RbInTe2 (rubidium indium telluride) in #140 by the study of doping limits (r2SCAN+rVV10, against HSE06's band edges) -> n-type doping limit below the conduction-band bottom -0.39 eV
Y2HgO4 (yttrium mercury oxide) in #12 by the study of doping limits (r2SCAN, against HSE06's band edges) -> n-type doping limit below the conduction-band bottom 0.81 eV, p-type doping limit above the valence-band top 1.09 eV